Computed values

## (110)-oriented tetragonal Ba2Se3 surface [I41md], d_slab = 12.8 Å
PET-MAD-S 1.6+D3(BJ) (machine-learned potential) results
specific surface energy: 0.53 J/m²